Relaxed structures from a DFT study of these cases:
- an O vacancy with added 2 H near the interface of monoclinic HfO2(001) on amorphous SiO2
- an O vacancy near the interface of monoclinic HfO2(001) on amorphous SiO2

They can include metastable forms and reference structures, such as a clean host or a free molecule. Learned potentials proposed many of the starting structures, and made any amorphous part.

A periodic cell (H2Hf50O177Si39, charge +3, net moment 1 μB), relaxed in HSE06:
268
Lattice="11.4649 0 0 0.1224 11.5557 0 0 0 26.6217" pbc="T T T"
O 10.502 1.889 0.127
O 0.515 4.15 0.119
O 2.835 8.692 0.117
O 3.405 11.402 0.129
O 7.917 9.071 0.16
O 6.107 4.106 0.316
O 9.569 5.419 0.322
O 1.21 6.803 0.261
O 2.782 2.394 0.521
O 0.565 9.399 0.57
O 7.406 0.284 0.785
Hf 5.608 11.462 0.848
Hf 9.927 9.119 0.988
Hf 7.707 4.62 1.184
Hf 3.26 6.819 1.156
Hf 0.774 2.293 1.258
Hf 9.085 0.895 1.443
Hf 4.704 3.234 1.44
Hf 11.484 5.641 1.598
Hf 6.772 7.895 1.559
Hf 2.372 10.176 1.565
O 1.181 0.384 1.821
O 8.297 2.801 1.816
O 5.765 9.626 1.812
O 3.632 4.961 1.854
O 10.554 7.41 2.007
O 5.447 1.52 2.429
O 10.085 10.745 2.422
O 7.71 6.187 2.523
O 0.862 3.853 2.583
O 3.201 8.421 2.613
O 8.496 8.7 2.703
O 10.803 1.808 2.766
O 6.25 4.081 2.832
O 1.674 6.338 2.789
O 3.915 11.019 2.752
O 10.268 5.171 3.221
O 3.475 2.875 3.276
O 1.237 9.813 3.326
O 8.157 0.654 3.354
O 5.814 7.554 3.412
Hf 0.175 0.053 3.683
Hf 7.123 2.372 3.695
Hf 2.579 4.643 3.736
Hf 9.416 7.036 3.711
Hf 4.83 9.344 3.719
Hf 3.942 1.083 4.074
Hf 8.62 10.348 4.089
Hf 10.822 3.403 4.177
Hf 6.268 5.712 4.191
Hf 1.714 7.996 4.178
O 6.608 10.087 4.433
O 1.91 0.813 4.453
O 8.829 3.115 4.53
O 4.272 5.41 4.533
O 11.175 7.626 4.566
O 5.835 1.362 5.067
O 1.27 3.663 5.148
O 8.171 5.979 5.146
O 10.507 10.585 5.071
O 3.61 8.278 5.183
O 11.115 1.506 5.359
O 6.57 3.814 5.404
O 2.008 6.109 5.432
O 8.893 8.434 5.365
O 4.334 10.738 5.357
O 3.567 2.061 5.962
O 10.468 4.421 5.995
O 1.331 8.973 6.007
O 8.243 11.306 5.953
O 5.905 6.649 6.059
Hf 1.56 1.768 6.305
Hf 10.794 8.664 6.347
Hf 6.241 11.009 6.293
Hf 8.45 4.106 6.355
Hf 3.887 6.403 6.386
Hf 9.861 0.457 6.716
Hf 5.301 2.779 6.734
Hf 0.738 5.098 6.816
Hf 7.65 7.397 6.787
Hf 3.09 9.695 6.772
O 8.927 2.276 7.148
O 6.64 9.158 7.103
O 2.078 11.458 7.071
O 4.331 4.567 7.166
O 11.237 6.869 7.226
O 6.185 1.082 7.687
O 10.848 10.32 7.679
O 1.629 3.384 7.761
O 8.521 5.705 7.782
O 3.961 7.992 7.811
O 4.743 10.576 7.95
O 0.065 1.34 7.978
O 6.984 3.665 8.014
O 9.303 8.25 8.02
O 2.408 5.959 8.079
O 8.816 0.144 8.547
O 4.288 2.475 8.597
O 11.157 4.745 8.707
O 6.621 7.08 8.711
O 2.056 9.377 8.661
Hf 7.878 1.915 8.908
Hf 5.618 8.848 8.939
Hf 1.054 11.153 8.893
Hf 3.303 4.224 8.952
Hf 10.173 6.547 9.046
Hf 4.656 0.623 9.312
Hf 9.338 9.879 9.348
Hf 0.136 2.898 9.402
Hf 7.061 5.241 9.429
Hf 2.411 7.568 9.49
O 2.663 0.377 9.668
O 7.337 9.641 9.692
O 9.612 2.507 9.905
O 5.038 4.931 9.9
O 0.442 7.239 9.872
O 11.237 10.114 10.239
O 6.537 0.897 10.283
O 2.037 3.175 10.352
O 8.927 5.388 10.373
O 4.369 7.752 10.494
O 5.05 10.222 10.533
O 0.443 1.003 10.57
O 7.305 3.333 10.561
O 2.757 5.607 10.681
O 9.591 7.962 10.71
O 8.929 11.004 11.143
O 4.295 1.6 11.191
O 11.293 3.723 11.423
O 2.06 8.496 11.407
O 6.66 6.137 11.506
Hf 6.99 10.566 11.545
Hf 2.299 1.181 11.58
Hf 9.216 3.695 11.605
Hf 4.67 5.973 11.632
Hf 11.446 8.37 11.671
Hf 10.577 0.074 11.842
Hf 6.104 2.287 11.809
Hf 1.637 4.509 11.955
Hf 3.855 9.363 11.991
O 2.866 10.998 12.218
Hf 8.259 7.154 12.347
O 7.354 8.837 12.327
O 4.954 3.897 12.56
O 0.56 6.074 12.596
O 10.974 9.96 12.717
O 9.599 1.689 12.835
O 7.131 0.769 12.895
O 2.519 2.905 13.029
O 9.508 5.166 12.968
O 5.395 10.579 13.039
O 7.642 3.171 13.09
O 0.641 0.731 13.229
O 3.155 5.468 13.303
O 10.226 7.54 13.285
O 4.237 7.677 13.255
Si 10.731 6.023 13.575
Si 8.212 1.759 13.66
Si 4.006 3.142 13.656
O 4.738 1.641 13.778
Si 5.003 0.044 14.25
O 1.467 9.877 14.246
Si 3.336 6.764 14.265
O 7.792 6.924 14.293
Si 0.702 11.314 14.508
O 1.937 7.405 14.738
O 11.123 5.449 15.046
O 3.853 10.978 14.977
O 10.657 11.035 15.11
O 4.131 3.741 15.153
O 8.165 1.622 15.282
O 6.105 0.114 15.423
Si 1.435 8.771 15.412
O 8.84 9.002 15.61
O 4.052 6.454 15.705
Si 8.25 7.48 15.704
O 1.456 0.292 15.801
O 11.4 8.65 15.945
Si 10.21 9.754 16.013
Si 2.86 10.938 16.229
Si 6.937 1.187 16.268
O 9.293 6.517 16.51
O 2.451 9.379 16.543
O 6.033 2.521 16.607
Si 4.653 3.307 16.594
Si 10.657 5.683 16.588
O 6.991 7.458 16.74
Si 4.05 6.283 17.286
O 3.423 2.664 17.365
O 5.001 4.798 17.429
O 0.335 6.527 17.369
O 3.487 0.024 17.504
O 10.495 4.316 17.492
O 10.073 10.254 17.526
O 7.303 0.559 17.706
Si 6.317 8.113 18.011
O 6.408 9.696 17.953
O 2.721 5.922 18.081
O 4.832 7.428 18.08
H 5.653 4.741 18.179
Si 3.054 1.371 18.279
O 1.491 1.275 18.563
Si 1.231 6.272 18.677
Si 7.075 10.93 18.775
Si 10.778 4.077 19.091
Si 10.02 10.392 19.116
O 10.7 0.152 19.548
O 0.556 5.047 19.484
O 6.935 7.673 19.479
O 8.448 10.511 19.514
O 3.946 1.549 19.591
O 11.147 2.645 19.674
O 6.747 4.952 19.667
O 1.341 7.522 19.667
Si 0.405 1.222 19.758
O 10.713 9.122 19.843
O 9.381 4.388 19.858
O 5.96 11.291 19.876
Si 6.804 6.419 20.422
O 1.731 9.967 20.419
Si 0.676 8.732 20.506
Si 4.732 0.616 20.646
Si 8.048 4.446 20.693
O 1.209 0.89 21.134
O 7.96 5.935 21.436
H 4.906 7.46 21.403
O 5.441 6.656 21.453
Si 2.138 11.084 21.538
O 3.751 11.303 21.452
O 5.561 1.603 21.578
O 7.676 3.197 21.641
O 5.382 4.176 22.109
O 0.486 8.373 22.073
Si 6.238 2.805 22.349
Si 5.167 5.568 22.849
O 1.673 10.513 22.981
O 3.688 5.904 23.287
Si 0.666 9.286 23.41
O 6.189 2.372 23.906
O 10.713 9.849 23.901
O 6.215 5.89 23.966
O 10.16 0.759 24.33
O 11.24 3.08 24.464
O 1.9 4.577 24.535
O 8.251 10.486 24.471
O 3.57 1.505 24.606
O 8.57 6.344 24.61
O 6.748 8.328 24.58
O 1.274 8.426 24.628
Si 3.358 5.175 24.748
O 4.387 3.925 24.83
O 11.025 5.682 24.755
Si 9.79 10.828 24.787
Si 4.916 2.402 24.933
Si 7.078 6.807 24.984
Si 0.435 4.404 25.123
Si 11.098 1.682 25.227
Si 7.193 9.672 25.397
Si 9.833 6.37 25.598
O 1.145 1.167 25.68
O 5.895 10.519 25.743
O 3.646 6.161 25.938
Si 2.778 1.181 25.994
O 10.239 7.855 26.025
Si 1.316 8.303 26.233
O 5.21 1.836 26.425
O 9.955 10.835 26.4
O 6.927 6.564 26.585
